crystal, symmetry, system, functional, remark, IP [eV]
KLiZnTe2, C2/m, "(110) surface, 8.3 Å film", TASK, -, 4.71
RaAg2SiSe4, I222, "(100) surface, 10.3 Å film", MVS, "doubtful: the cells may differ in a second way, such as a distortion that only some of them made, so their differences needn't come from the stated change", 5.14